Formula, Symmetry, System, Method, ∫(ρ↑ − ρ↓) dV over the atom's Voronoi cell [electrons]
diamond cubic elemental silicon, Fd-3m, "manganese interstitial defect (Mn(i)), charge +1, spin 2, about C3v symmetry, nucleus: Si with 4 Si at 2.35 to 2.36 Å, 4.75 Å from the atom with the most spin", DD-PBE0 on HSE06 geometries, 0.006